Simulation summary

We ran r2SCAN meta-GGA on the (010) surface of double perovskite Sr2InReO6 (8.6 Å thick layer) and found that its ionization potential is 4.23 eV.